Calculated properties

Calculations on Zn on Ga's site next to interstitial F in wurtzite GaN (space group P63mc) (charge -1, Cs symmetry, atom: the defect's F, with 1 Zn, 4 Ga and 6 N as neighbours) with DFT (r2SCAN) yield a largest eigenvalue of the on-site force-constant matrix (all other atoms held fixed) of 14.3 eV/Å², an intermediate principal value of the onsite force-constant tensor Φii (all other atoms clamped) of 8.35 eV/Å² and a lowest eigenvalue of the single-atom Hessian (all other atoms frozen) of 7.28 eV/Å².